DFT results

[PW6B95-D3(BJ)//ωB97X-D3(BJ)] gas-phase protolysis Ti(CH3)2Cp2 + HI → Ti(CH3)2CpI + CpH (remark: the same calculation in ωB97M-V missed its lab check on activation energies): ΔHTS (298 K, singlet, step 1 of 2, vs. separated reactants) = 87.5 kJ mol⁻¹
[r2SCAN-D4//ωB97X-D3(BJ)] gas-phase oxidative addition Ru(Me-amd)2(CO) + CH4 → RuH(Me-amd)2(CH3)(CO), Me-amd: N,N'-dimethylacetamidinate (remark: the same calculation in ωB97M-V missed its lab check on activation energies; one step's saddle wasn't found in DFT): ΔHTS (298 K, singlet, step 2 of 2, vs. separated reactants) = 89.0 kJ mol⁻¹
[ωB97M-V//ωB97X-D3(BJ)] gas-phase conversion of SiCl(NH2)3 to Si(NH2)4 via protonolysis by NH3 with release of HCl (remark: this method missed its lab check on activation energies): ΔHTS (298 K, singlet, step 2 of 2, vs. separated reactants) = 2.4 kJ mol⁻¹
[PBE0-D3(BJ)//ωB97X-D3(BJ)] gas-phase reaction Hf(CH3)2Cp2 + HOSiH2OSiH2OH → Hf(OSiH2OSiH2OH)(CH3)2Cp + CpH, path: direct proton transfer from the second OH; second reactant: a molecular model of a pair of neighbouring silanols; surface modeled: silica (remark: not checked against measurements; part of the path wasn't followed, so the barrier may be higher): ΔHTS (298 K, singlet, step 1 of 2, vs. separated reactants) = 38.2 kJ mol⁻¹